{"compound": "NiPtSi", "space_group": "P4/nmm", "method": "MACE-MPA-0 (machine-learned potential)", "elastic constant C44 [GPa]": 28.98, "ν_VRH": 0.402, "vL (polycrystal) [km/s]": 4.606, "transverse elastic wave velocity in the polycrystal [km/s]": 1.867, "Debye temperature from elastic constants [K]": 268.6}
{"compound": "Cu4IrRh", "space_group": "P4/mmm", "method": "PET-OMAD-S (machine-learned potential)", "elastic constant C44 [GPa]": 114.1, "ν_VRH": 0.315, "vL (polycrystal) [km/s]": 5.031, "transverse elastic wave velocity in the polycrystal [km/s]": 2.617, "Debye temperature from elastic constants [K]": 378.2}
{"compound": "Ba2H2Se", "space_group": "P-3m1", "method": "MACE-MPA-0 (machine-learned potential)", "elastic constant C44 [GPa]": 22.87, "ν_VRH": 0.246, "vL (polycrystal) [km/s]": 3.842, "transverse elastic wave velocity in the polycrystal [km/s]": 2.229, "Debye temperature from elastic constants [K]": 243.5}
{"compound": "Pb3Se4Zn", "space_group": "P4/mmm", "method": "PET-OMat-S (machine-learned potential)", "elastic constant C44 [GPa]": 12.33, "ν_VRH": 0.286, "vL (polycrystal) [km/s]": 3.160, "transverse elastic wave velocity in the polycrystal [km/s]": 1.730, "Debye temperature from elastic constants [K]": 189.4}
{"compound": "YGa6AlN8", "space_group": "P-42m", "method": "GFN1-xTB (tight binding)", "elastic constant C44 [GPa]": 37.01, "ν_VRH": 0.334, "vL (polycrystal) [km/s]": 5.337, "transverse elastic wave velocity in the polycrystal [km/s]": 2.663, "Debye temperature from elastic constants [K]": 382.3}
{"compound": "AgAuSn", "space_group": "F-43m", "method": "GGA-PBEsol", "elastic constant C44 [GPa]": 10.06, "ν_VRH": 0.462, "vL (polycrystal) [km/s]": 3.047, "transverse elastic wave velocity in the polycrystal [km/s]": 0.809, "Debye temperature from elastic constants [K]": 98.50}
{"compound": "TiMoRu3Co3", "space_group": "P-4m2", "method": "SevenNet-0 (machine-learned potential)", "elastic constant C44 [GPa]": 56.10, "ν_VRH": 0.426, "vL (polycrystal) [km/s]": 5.200, "transverse elastic wave velocity in the polycrystal [km/s]": 1.864, "Debye temperature from elastic constants [K]": 268.0}
{"compound": "BeHg2Te5Zn2", "space_group": "R3m", "method": "GGA-PBEsol", "elastic constant C44 [GPa]": 17.27, "ν_VRH": 0.318, "vL (polycrystal) [km/s]": 3.312, "transverse elastic wave velocity in the polycrystal [km/s]": 1.710, "Debye temperature from elastic constants [K]": 184.9}